Simulation summary

HSEsol run on RbCdSb (space group P4/nmm) finished: magnetic moment = 0.0 μ_B/atom
DFT-r2SCAN run on hexagonal TiAuIn (space group P63/mmc, hexagonal) finished: magnetic moment = 0.0 μ_B/atom
DFT-r2SCAN run on cubic Rb3YF6 (space group Fm-3m, cubic) finished: magnetic moment = 0.0 μ_B/atom
DFT-r2SCAN run on Zr5Pb3 (space group P63/mcm) finished: magnetic moment = 0.0 μ_B/atom
PBE0 run on cubic GaTaF6 (space group Fm-3m, cubic) finished: magnetic moment = 0.0 μ_B/atom
r2SCAN+D4 run on triclinic Hg5Al2Br8 (space group P-1, triclinic) finished: magnetic moment = 0.0 μ_B/atom
DFT-r2SCAN run on B2 TiRh (space group Pm-3m, cubic) finished: magnetic moment = 0.0 μ_B/atom
r2SCAN+rVV10 run on triclinic Cu2SnBr6 (space group P-1, triclinic) finished: magnetic moment = 0.0 μ_B/atom
DFT-r2SCAN run on hexagonal Rh3Sn (space group P63/mmc, hexagonal) finished: magnetic moment = 0.0 μ_B/atom
DFT-r2SCAN run on orthorhombic HgAs (space group Pbca, orthorhombic) finished: magnetic moment = 0.0 μ_B/atom
DFT-PBE run on tetragonal Sc2RuIn (space group P4/mmm, tetragonal) finished: magnetic moment = 0.0 μ_B/atom
r2SCAN+U run on Y2CrO4 (space group I4/mmm) finished: magnetic moment = 0.0 μ_B/atom